Computed values

r2SCAN meta-GGA predicts that YFe4Si6 (I-42m) has an Y 4d PDOS per atom integrated over occupied states of 2.3, an yttrium 4d band centre (filled states only, Fermi level at zero) of -3.25 eV, a Fe 3d PDOS per atom integrated over occupied states of 7.1, an iron 3d band centre (filled states only, Fermi level at zero) of -1.87 eV, a Si 3p PDOS per atom integrated over occupied states of 2.7 and a silicon 3p band centre (filled states only, Fermi level at zero) of -3.63 eV.

r2SCAN meta-GGA predicts that CuZn4 (Cm) has a Cu 3d PDOS per atom integrated over occupied states of 9.8, a copper 3d band centre (filled states only, Fermi level at zero) of -3.39 eV, a Zn 3d PDOS per atom integrated over occupied states of 10 and a zinc 3d band centre (filled states only, Fermi level at zero) of -7.70 eV.